First-principles data

compound	system	functional	remark	result
hydroxylated rutile SnO2(110), with 4.7 terminal OH and 4.7 bridging OH per nm²	reaction O-H* + SnBr4 → O-SnBr3* + HBr (first ligand exchange), 1.29 nm² cell	HSE06-D3(BJ)//r²SCAN+rVV10	r2SCAN+rVV10 missed its lab check on barriers; a lower path may exist; sensitive to the slab's thickness	Ea (relative to the adsorbed state) 1.23 eV; ETS relative to separated reactants 0.37 eV; Ea,rev (from adsorbed products) 0.74 eV; overall energy barrier including desorption (largest rise from any state to a later one) 1.23 eV
unmodified α-Al₂O₃(0001) surface	ligand transfer O* + Hacnac → O-H* + acnac* (acnac = 4-iminopent-2-en-2-olate), which hands acnac to a top Al atom (originally bonded to 3 O), 1.37 nm² cell	ωB97M-V//r²SCAN+rVV10	not checked against measurements	activation energy Ea, referenced to the adsorbed state 0.50 eV; transition state energy with respect to the separated reactants -2.04 eV; reverse barrier 0.90 eV
clean Ta(110)	reaction SiCl4 → SiCl3* + Cl* (dissociative adsorption), 1.23 nm² cell	RPBE//r²SCAN+rVV10	r2SCAN+rVV10 missed its lab check on barriers	Ea (relative to the adsorbed state) 0.03 eV; ETS relative to separated reactants 0.67 eV; overall energy barrier (largest rise from any state to a later one) 0.67 eV
TiN(111), with a full layer of O in the places of the next N, and H on one O in three	reaction O-H* + WF6 → O-WF5* + HF (first ligand exchange), 0.93 nm² cell	RPBE//r²SCAN+rVV10	r2SCAN+rVV10 missed its lab check on barriers	Ea (relative to the adsorbed state) 1.30 eV; ETS relative to separated reactants 1.07 eV; Ea,rev (from adsorbed products) 0.53 eV; overall energy barrier including desorption (largest rise from any state to a later one) 1.30 eV
Si(100)-(2×1):OH,H (1 OH + 1 H per dimer, all OH on one side of the row)	reaction O-H* + AlMe2(OiPr) → O-AlMe(OiPr)* + CH4 (first ligand exchange), 1.18 nm² cell	r²SCAN+rVV10	this method missed its lab check on barriers	forward barrier from the adsorbed state 0.74 eV; TS energy relative to isolated reactants -1.01 eV; activation barrier for the reverse reaction, starting from the adsorbed products 1.39 eV
(0001) face of β-Si₃N₄ bearing 6.0 NH₂ and 6.0 NH per 100 Å²	reaction N-Ti(NMe2)3* + N2H4 → N-Ti(NMe2)2(NHNH2)* + HNMe2 (co-reactant's ligand exchange; following N-H* + Ti(NMe2)4 → N-Ti(NMe2)3* + HNMe2; the grafted Ti is bonded to one NH of the surface), 1.50 nm² cell	HSE06-D3(BJ)//r²SCAN+rVV10 with a CCSD(T) cluster correction	r2SCAN+rVV10 missed its lab check on barriers	forward barrier from the adsorbed state 1.12 eV; TS energy relative to isolated reactants 0.45 eV; activation barrier for the reverse reaction, starting from the adsorbed products 0.42 eV; overall energy barrier including desorption (largest rise from any state to a subsequent one) 1.12 eV
amorphous SiO₂ with a surface OH density of 4.1 nm⁻²	reaction O-H* + Si2Cl6 → O-SiCl3* + SiHCl3 (first ligand exchange; SiCl3 = trichlorosilyl), 1.45 nm² cell	HSE06-D3(BJ)//r²SCAN+rVV10 with a CCSD(T) cluster correction	r2SCAN+rVV10 missed its lab check on barriers; a lower path may exist; one patch of a glass that a learned potential made	forward barrier from the adsorbed state 1.81 eV; TS energy relative to isolated reactants 0.93 eV; activation barrier for the reverse reaction, starting from the adsorbed products 3.31 eV; overall energy barrier including desorption (largest rise from any state to a subsequent one) 1.81 eV
2×1-reconstructed Ge(001), otherwise H-terminated	reaction Si2H6(g) → SiH3* + SiH3* (dissociative adsorption; SiH3 goes to the Ge atom and SiH3 to the Sn atom) at neighbouring atoms of two dimers in one row (bare Ge and bare Sn), 2.56 nm² cell	r²SCAN+rVV10	this method missed its lab check on barriers; a lower path may exist	Ea (relative to the adsorbed state) 0.53 eV; ETS relative to separated reactants 0.04 eV; reverse barrier 2.04 eV; overall energy barrier (largest rise from any state to a later one) 0.53 eV
hydroxylated bixbyite Y2O3(111), with 3.1 bridging OH per nm²	etch step HCl(g) → Cl (on 1 Y) + H (on 1 O) (HCl splitting its H-Cl bond, starting over Y and O), 1.94 nm² cell	r²SCAN+rVV10	not checked against measurements; no saddle was found	transition-state energy relative to the initial state of the path 0.00 eV
clean ZnO(10-10) surface (wurtzite, B4)	reaction TiCl3* → TiCl2* + Cl* (further dissociation; following TiCl4 → TiCl3* + Cl*; the grafted Ti is bonded to two O of the surface), 1.34 nm² cell	rev-vdW-DF2//r²SCAN+rVV10	not checked against measurements	activation energy barrier (Ea) 0.29 eV; reverse barrier 0.80 eV
H/Ge(110) surface, H-covered everywhere but the reaction site	reaction Ga(CH3)2* + H* → GaCH3* + CH4(g) (elimination from an adsorbed fragment; the group's CH3 leaves with the other site's H) at two bonded surface atoms (Ge-Ga(CH3)2 and Ge-H), 1.36 nm² cell	RPBE//r²SCAN+rVV10	not checked against measurements	activation energy barrier (Ea) 1.74 eV; Ea,rev (from adsorbed products) 1.66 eV
(01-12) InF₃ surface	ligand transfer F* + CCl4 → Cl* + CFCl3, which hands Cl to a top In atom (originally bonded to 6 F), 1.17 nm² cell	HSE06-D3(BJ)//r²SCAN+rVV10	r2SCAN+rVV10 missed its lab check on barriers; the saddle may be that of another motion	activation energy Ea, referenced to the adsorbed state 1.22 eV; transition state energy with respect to the separated reactants 0.82 eV; reverse activation barrier relative to the adsorbed products 1.37 eV
amorphous InGaZnO₄ with a surface OH density of 6.9 nm⁻²	reaction O-H* + InCp → O-In* + CpH (first ligand exchange), 1.16 nm² cell	HSE06-D3(BJ)//r²SCAN+rVV10	r2SCAN+rVV10 missed its lab check on barriers; a higher saddle may lie on the way; one patch of a glass that a learned potential made	forward barrier from the adsorbed state 0.76 eV; TS energy relative to isolated reactants -0.16 eV; activation barrier for the reverse reaction, starting from the adsorbed products 0.64 eV; overall energy barrier including desorption (largest rise from any state to a subsequent one) 0.76 eV
alpha-AlF₃ (01-12), 6-fold coordinated site	ligand transfer F* + Ga(CH3)3 → CH3* + GaF(CH3)2, which hands CH3 to a top Al atom (originally bonded to 6 F), 1.92 nm² cell	rev-vdW-DF2//r²SCAN+rVV10	r2SCAN+rVV10 missed its lab check on barriers; a higher saddle may lie on the way; the barrier may be largely the molecule's release from another site; the saddle may be that of another motion	activation energy Ea, referenced to the adsorbed state 1.28 eV; transition state energy with respect to the separated reactants 0.08 eV; reverse activation barrier relative to the adsorbed products 1.45 eV
H-covered GaN(0001) surface	reaction N2H4(g) + H* → N2H3* + H2(g) (exchange with a surface group; the molecule's H atom bonds to the surface group's H atom, and the rest of the molecule stays on the surface) at a surface Ga atom, H on three top atoms in four, 1.05 nm² cell	rev-vdW-DF2//r²SCAN+rVV10	not checked against measurements	transition-state energy relative to an intermediate 1.61 eV; ETS relative to separated reactants -0.46 eV; reverse activation energy from an intermediate 1.12 eV
bare NiO(100)	ligand transfer O* + SF4 → O-SF3* + F*, which hands F to a top Ni atom (originally bonded to 5 O), 1.38 nm² cell	RPBE//r²SCAN+rVV10	not checked against measurements; a lower path may exist	activation energy Ea, referenced to the adsorbed state 0.39 eV; transition state energy with respect to the separated reactants 0.60 eV; reverse barrier 0.44 eV; overall barrier (largest rise from any state to a later one) 0.60 eV
clean GaP(110) surface	etch step *PH2 + *PH → *P + PH3(g) (PH3 forming from PH2 and a neighbouring PH; once the site has reacted with 3 HCl), 1.25 nm² cell	r²SCAN+rVV10	not checked against measurements; the initial surface may have a lower form	activation energy barrier 1.86 eV
H-covered 3C-SiC(001)-2×1	reaction Al(CH3)3(g) + H* → Al(CH3)2* + CH4(g) (exchange with a surface group; the two bonds swap partners) at a surface Si atom, 1.52 nm² cell	rev-vdW-DF2//r²SCAN+rVV10	not checked against measurements	Ea (relative to the adsorbed state) 1.28 eV; ETS relative to separated reactants 0.82 eV; Ea,rev (from adsorbed products) 1.55 eV; overall energy barrier including desorption (largest rise from any state to a later one) 1.28 eV
clean germanium (001) surface with a 2×1 reconstruction	reaction Sb (second layer) + Ge (top layer) → Sb (top layer) + Ge (second layer) (direct exchange between the top two layers; the two bonded atoms swap places directly, with no adatom or vacancy to help), 2.56 nm² cell	rev-vdW-DF2//r²SCAN+rVV10	not checked against measurements; a bare dimer is flat rather than buckled in some state; the reference surface relaxed to a lower form	activation energy (largest minimum-to-saddle rise) 0.94 eV; E_rev‡, largest minimum-to-saddle rise 1.45 eV
clean AlAs(110)	reaction PH2C(CH3)3(g) → PHC(CH3)3* + H* (dissociative adsorption; PHC(CH3)3 goes to the Al atom and H to the As atom) at two bonded surface atoms (bare Al and bare As), 1.36 nm² cell	rev-vdW-DF2//r²SCAN+rVV10	r2SCAN+rVV10 missed its lab check on barriers	forward barrier from the adsorbed state 1.41 eV; TS energy relative to isolated reactants 0.14 eV; reverse barrier 0.61 eV
amorphous organosilicate dielectric (SiCOH) averaging 0.33 methyl groups per silicon atom (simulated as Si₃₀C₁₀O₅₅H₃₀)	reaction Si-O + H2S → Si-SH + H-O of one molecule with one Si-O bond, at the bond with the lowest transition state found	r²SCAN+rVV10	barely checked against measurements; the glass is a bond-switching model; probably about 0.2 eV too low, to judge by coupled cluster on molecules	transition-state energy above the molecule's lowest state beside the bond 1.58 eV
pristine rutile TiO₂(110)	ligand transfer O* + Hacnac → O-H* + acnac* (acnac = 4-iminopent-2-en-2-olate), which hands acnac to a top Ti atom (originally bonded to 5 O), 1.15 nm² cell	RPBE//r²SCAN+rVV10	not checked against measurements; sensitive to the slab's thickness	activation energy Ea, referenced to the adsorbed state 0.68 eV; transition state energy with respect to the separated reactants 0.57 eV; reverse barrier 0.26 eV
hydroxylated monoclinic ZrO2(-111), with 2.3 terminal OH, 2.3 bridging OH and 2.3 H2O per nm²	reaction O-H* + ZrCp(NMe2)3 → O-Zr(C5H5)(NMe2)2* + HNMe2 (first ligand exchange), 1.33 nm² cell	rev-vdW-DF2//r²SCAN+rVV10	r2SCAN+rVV10 missed its lab check on barriers; a lower path may exist	Ea (relative to the adsorbed state) 0.19 eV; ETS relative to separated reactants -0.70 eV; Ea,rev (from adsorbed products) 0.32 eV
amorphous Si₂N₂O with NH₂, OH and NH surface densities of 1.7, 3.4 and 3.4 nm⁻², respectively	etch step (*N)(*O)2Si(OH) + H2O(g) + H2O(g) → (*N)(*O)Si(OH)2 + *OH + H2O(g) (H2O breaking the Si-O back bond, with a second H2O as the proton's relay), at the Si that starts bonded to O at 1.62, O at 1.63, O at 1.63 and N at 1.71 Å, whose 1.63 Å bond breaks, 1.18 nm² cell	HSE06-D3(BJ)//r²SCAN+rVV10	r2SCAN+rVV10 missed its lab check on barriers; its edge-sharing tetrahedra may be unusually reactive; one patch of a glass that a learned potential made; one site of one small amorphous model; the surface is metastable, as it has a lower form	forward barrier from the adsorbed state 1.17 eV; TS energy relative to isolated reactants -0.31 eV; Ea,rev (from adsorbed products) 0.56 eV
amorphous Al₂SiO₅ network	reaction Si-O + HCl → Si-Cl + H-O of one molecule with one Si-O bond, mean over 2 typical bonds	r²SCAN on r²SCAN+rVV10 geometries	barely checked against measurements; a learned potential made the glass; probably about 0.2 eV too low, to judge by coupled cluster on molecules; the search is unsure in glasses with a metal; many such bonds gave no path; the molecule may have easier ways to react; at some sites it includes the molecule's move from another atom, where it may react more easily	transition-state energy above the molecule's lowest state beside the bond 2.16 eV
amorphous Nb₂O₅ network	reaction Nb-O + H2S → Nb-SH + H-O of one molecule with one Nb-O bond, at the bond with the lowest transition state found	r²SCAN+rVV10	barely checked against measurements; a learned potential made the glass; probably about 0.2 eV too low, to judge by coupled cluster on molecules; the search is unsure in glasses with a metal; the molecule may have easier ways to react; the attacked bond doesn't fully break; a higher saddle may lie on the way	transition-state energy above the molecule's lowest state beside the bond 0.23 eV
clean (10-10) surface of InN	reaction Zn(C2H5)2(g) → ZnC2H5* + C2H5* (dissociative adsorption; ZnC2H5 goes to the N atom and C2H5 to the In atom) at two bonded surface atoms (bare In and bare N), 1.61 nm² cell	r²SCAN+rVV10	this method missed its lab check on barriers; no saddle was found	E_act, measured from the start of the reaction coordinate 0.00 eV
W(110) + 0.9 F nm⁻² (terrace)	etch step *WOF + *F → WOF2(g) (the W is an adatom, and takes F from the terrace), 1.13 nm² cell	r²SCAN+rVV10	not checked against measurements; a higher saddle may lie on the way	forward activation energy 0.57 eV; reverse activation barrier relative to the adsorbed products 0.20 eV
clean MgO(100)	ligand transfer O* + PF5 → O-PF4* + F*, which hands F to a top Mg atom (originally bonded to 5 O), 1.41 nm² cell	r²SCAN+rVV10	not checked against measurements; a higher saddle may lie on the way; a lower path may exist; the saddle covers only part of the step; the saddle may be that of another motion	activation energy Ea, referenced to the adsorbed state 2.54 eV; transition state energy with respect to the separated reactants -0.36 eV
otherwise clean GaAs(110) under +1.5% in-plane strain	reaction CH3* + H* → CH4(g) (recombinative desorption) at two bonded surface atoms (Ga-CH3 and As-H), 1.39 nm² cell	HSE06-D3(BJ)//r²SCAN+rVV10	r2SCAN+rVV10 missed its lab check on barriers; a higher saddle may lie on the way	activation energy barrier (Ea) 1.64 eV; Ea,rev (from adsorbed products) 1.93 eV
clean (110) surface of GaSb	reaction As(CH3)3(g) → As(CH3)2* + CH3* (dissociative adsorption; As(CH3)2 goes to the Sb atom and CH3 to the Ga atom) at two bonded surface atoms (bare Ga and bare Sb), 1.58 nm² cell	r²SCAN+rVV10	this method missed its lab check on barriers; a lower path may exist; one fragment hasn't reached its own site	Ea (relative to the adsorbed state) 2.34 eV; ETS relative to separated reactants 1.22 eV
clean (10-10) surface of GaN	reaction NH3(g) → NH2* + H* (dissociative adsorption; NH2 goes to the Sc atom and H to the N atom) at two bonded surface atoms (bare Sc and bare N), 1.32 nm² cell	r²SCAN+rVV10	this method missed its lab check on barriers	Ea (relative to the adsorbed state) 0.75 eV; ETS relative to separated reactants -0.83 eV; reverse barrier 1.00 eV